Computed values

Within DFT (PBEsol), In₃ScO₆ (indium scandium oxide) (space group R3̄) is found to have an elastic constant C33 of 204.9 GPa, an elastic constant C44 of 63.56 GPa, a Poisson's ratio (Hill average) of 0.334, a longitudinal speed of sound in a polycrystal of 6.198 km/s, a transverse speed of sound in a polycrystal of 3.097 km/s and an elastic Debye temperature of 441.6 K. NbAlCo intermetallic (space group P6₃/mmc) (constrained to the NbRuCo lattice) was studied in DFT (PBEsol), where its elastic constant C33 equals 341.4 GPa, its elastic constant C44 equals 80.41 GPa, its largest spin moment on one atom equals 0.000 μB, its Poisson's ratio (Hill average) equals 0.351, its longitudinal speed of sound in a polycrystal equals 6.596 km/s and its transverse speed of sound in a polycrystal equals 3.156 km/s.